Calculated properties

| formula | symmetry | theory | result | measured |
|---|---|---|---|---|
| KTe₂Tl | #140 | r²SCAN+rVV10 | volumetric mass density 6.04 g/cm3; energy relative to competing phases 6 meV/atom; energy of cohesion 2.73 eV per atom | - |
| Co₂O₅Rb₂ | #166 | r²SCAN+U | volumetric mass density 3.97 g/cm3 | - |
| vanadium oxytrifluoride | #82 | r2SCAN | volumetric mass density 3.09 g/cm3; energy of cohesion 4.89 eV per atom | VOF3 (phase not stated): density 2.459 g/cm³ (293 K, pycnometry) |
| AsCs₂H₆Ru | #164 | r2SCAN | volumetric mass density 4.21 g/cm3; energy of cohesion 2.45 eV per atom; total density of states (TDOS) at EF 0.18 per eV per atom | - |
| LaO₃Pm | #8 | r2SCAN | volumetric mass density 6.88 g/cm3; energy relative to competing phases 16 meV/atom | - |
| CoPTa₄ | #124 | r2SCAN | volumetric mass density 14.58 g/cm3; energy relative to competing phases 108 meV/atom; energy of cohesion 7.13 eV per atom; total density of states (TDOS) at EF 0.49 per eV per atom | - |
| Ag₂HgS₄Sn | #31 | r²SCAN+rVV10 | volumetric mass density 5.67 g/cm3; energy relative to competing phases 17 meV/atom; energy of cohesion 3.15 eV per atom | Ag2HgS4Sn (orthorhombic): density 5.774 g/cm³ (calculated from lattice parameters, X-ray) |
| NiCr2O4 | I41/amd | r²SCAN+U | volumetric mass density 5.21 g/cm3; energy relative to competing phases 23 meV/atom | NiCr2O4 (spinel, Fd-3m): density 5.27 g/cm³ |
| AlLi₃Mo₂O₆ | #12 | r²SCAN+U | volumetric mass density 4.87 g/cm3; energy relative to competing phases 10 meV/atom | - |
| CaCdSr | #127 | r2SCAN | volumetric mass density 3.53 g/cm3; energy relative to competing phases 22 meV/atom; energy of cohesion 1.88 eV per atom; total density of states (TDOS) at EF 0.76 per eV per atom | - |
| Tl2NiTe2 | Pbam | r²SCAN+rVV10 | volumetric mass density 8.66 g/cm3; energy relative to competing phases 22 meV/atom; energy of cohesion 3.19 eV per atom; total density of states (TDOS) at EF 0.08 per eV per atom | - |
| CsK5As2 | P3m1 | r²SCAN+rVV10 | volumetric mass density 2.60 g/cm3; energy relative to competing phases 15 meV/atom; energy of cohesion 1.90 eV per atom | - |
| Bi₄FeS₇ | #12 | r2SCAN | volumetric mass density 6.31 g/cm3 | - |
| ZrCu3Be2 | P6/mmm | r2SCAN | volumetric mass density 6.77 g/cm3; energy relative to competing phases 52 meV/atom; energy of cohesion 4.32 eV per atom; total density of states (TDOS) at EF 0.52 per eV per atom | - |
| Mn₂MoO₆Sc | #1 | r2SCAN | volumetric mass density 5.08 g/cm3; energy relative to competing phases 99 meV/atom; energy of cohesion 5.76 eV per atom | - |
| antiperovskite Mg₃NSb | - | PBE | volumetric mass density 4.13 g/cm3; energy relative to competing phases -50 meV/atom; energy of cohesion 3.10 eV per atom | - |
| thallium bismuth telluride | #164 | r²SCAN+rVV10 | volumetric mass density 7.86 g/cm3; energy relative to competing phases 24 meV/atom; energy of cohesion 2.80 eV per atom | TlBiTe2 (R-3m): density 8.15 g/cm³ (X-ray density) |
| Y2Co3Al | R-3m | r2SCAN | volumetric mass density 6.30 g/cm3; energy relative to competing phases 39 meV/atom; energy of cohesion 4.55 eV per atom; total density of states (TDOS) at EF 0.70 per eV per atom | - |
| AsPrSeTh | #160 | r²SCAN+rVV10 | volumetric mass density 8.10 g/cm3; energy relative to competing phases 25 meV/atom; total density of states (TDOS) at EF 0.49 per eV per atom | - |
| IrTa | #221 | r2SCAN | volumetric mass density 19.05 g/cm3; energy relative to competing phases 353 meV/atom; energy of cohesion 7.84 eV per atom; total density of states (TDOS) at EF 1.17 per eV per atom | - |
| Mn₂Sc | #63 | r2SCAN | volumetric mass density 5.12 g/cm3; energy relative to competing phases 7 meV/atom; energy of cohesion 3.63 eV per atom; total density of states (TDOS) at EF 0.76 per eV per atom | - |
| Rb2GaAlF6 | Fm-3m | r2SCAN | volumetric mass density 3.95 g/cm3; energy relative to competing phases 100 meV/atom; energy of cohesion 4.43 eV per atom | - |
| KS₂Zr | #166 | r2SCAN | volumetric mass density 3.59 g/cm3; energy relative to competing phases 2 meV/atom; energy of cohesion 4.87 eV per atom; total density of states (TDOS) at EF 0.41 per eV per atom | - |
| cesium chromate | #12 | r2SCAN | volumetric mass density 4.20 g/cm3; energy relative to competing phases 27 meV/atom; energy of cohesion 4.46 eV per atom | Cs2CrO4 (phase not stated): density 4.237 g/cm³ (orthorhombic) |
| Pb₂Pt | #58 | r2SCAN | volumetric mass density 12.77 g/cm3; energy relative to competing phases 13 meV/atom; energy of cohesion 3.99 eV per atom; total density of states (TDOS) at EF 0.54 per eV per atom | - |
| CrF₆Fe | #148 | PBE | volumetric mass density 3.52 g/cm3; energy of cohesion 4.43 eV per atom | - |
| BeFH | #81 | r²SCAN+rVV10 | volumetric mass density 1.68 g/cm3; energy relative to competing phases 32 meV/atom; energy of cohesion 4.15 eV per atom | - |
| B₃LuO₆ | #29 | r2SCAN | volumetric mass density 6.05 g/cm3; energy relative to competing phases 58 meV/atom; energy of cohesion 6.90 eV per atom | - |
| Li₅N₃Ti | #44 | r2SCAN | volumetric mass density 2.44 g/cm3; energy relative to competing phases -94 meV/atom; energy of cohesion 3.98 eV per atom | Li5N3Ti (cubic, Ia-3): density 2.3 g/cm³ |
| AuF₆FeK₂ | #225 | r²SCAN+U | volumetric mass density 4.53 g/cm3; energy relative to competing phases 182 meV/atom | - |
| BaLi₃Mg | #5 | r2SCAN | volumetric mass density 2.00 g/cm3; energy relative to competing phases 21 meV/atom; energy of cohesion 1.70 eV per atom; total density of states (TDOS) at EF 0.59 per eV per atom | - |
| Ba₂GaNSn | #11 | r²SCAN+rVV10 | volumetric mass density 5.46 g/cm3; energy relative to competing phases -8 meV/atom; energy of cohesion 3.95 eV per atom; total density of states (TDOS) at EF 0.07 per eV per atom | - |